Calculated properties

Compound & Case & Theory & Remark & Activation enthalpy at 298 K (one step) [kJ/mol] \\
\hline
gas-phase reaction Ni(tmeda)Cl2 → Ni(CH3N(CH2)CH2CH2N(CH3)CH3)Cl + HCl & tmeda: tetramethylethylenediamine & optB88-vdW//PBE0-D3(BJ) & the same calculation in ωB97M-V missed its lab check on main-group barriers; the saddle lies below the separated products; a bond opens before this saddle, over an unknown barrier & 165.1 \\